Calculated properties

compound, space group, functional, mean distance from the K site to its first shell of neighbours [Å]
K6S2HCl, "C2, No. 5", PBEsol, 2.919
K3Bi2, "C2/c, No. 15", PBEsol, 3.828